Calculated properties

Calculations on Tl2SrNpS4 (space group P2/m) with r2SCAN+rVV10 yield a hole effective mass at 6° from the c* axis of 0.37 mₑ, a b-axis hole effective mass of 0.64 mₑ and an effective hole mass along a direction 6° from the a axis of 1.1 mₑ.